First-principles data

r2SCAN+U gives CaLaCrVO6 [Pc] a computed min. direct gap of 1.25 eV.
DFT (r2SCAN) predicts that Ir8Fe [I4/mmm, #139] has a rigidity modulus of 205 GPa and an elastic modulus of 512 GPa.
AMSET (on r2SCAN's bands) gives spinel magnesium orthogermanate (wavelength: 193, thickness: 1200, diameter: 40, bias: 3, gap: HSE06, bands: semilocal, shift: 1) (remark: with an input set by hand) an electron mobility in the photodiode of 242.4 cm2/V·s and a μ_h (photodiode) of 11.0 cm2/V·s.
DFT (r2SCAN) predicts that TlHo3N [Pm-3m, #221] has a plasma energy (minimum over polarisation directions) of 3.30 eV, an intermediate principal plasma energy normalized to the largest of 1, a flat-surface absorptance averaged over the solar spectrum of 51 %, a visible light transmittance of a film 10 nm thick of 21 %, a plasmonic figure of merit −ε′/ε″ at 633 nm of 0.00 and a reflectivity at 633 nm of 58 %.
r2SCAN+U predicts that NaMnC2O6 [P-1, #2] has a D_calc of 3.15 g/cm3 and an E_hull (compound itself excluded from the hull) of -42 meV atom⁻¹.
DFT (r2SCAN) predicts that the (103) surface of Mg2SnSiP4 [I-4] has a surface energy of 0.94 J m⁻².
DFT (r2SCAN) predicts that Zr5C3As2 [R-3m, #166] has an electrical resistivity of a square nanowire 8 nm wide at 300 K (r2SCAN, with any SOC correction) of 36.0 micro-ohm cm, an electron transport relaxation time τ_tr at 300 K (Drude model, r2SCAN, incl. any SOC correction) of 8.7 fs, a r2SCAN Ziman electron-phonon resistivity at 77 K, SOC-corrected where applicable of 3.32 micro-ohm cm, an unscreened free-carrier plasma energy (r2SCAN meta-GGA, any SOC correction included) of 4.00 eV, a (1/ρ)(dρ/dT) of the phonon-limited resistivity at 300 K in r2SCAN with any SOC correction of 0.423 % per K and a resistivity along the most resistive direction divided by that along the least resistive (r²SCAN, any spin-orbit correction included) of 5.96.
DFT (r2SCAN) gives a (001)-oriented surface of bismuth oxysulfide (Bi2O2S) [I4/mmm, #139] an ionization energy of 5.83 eV.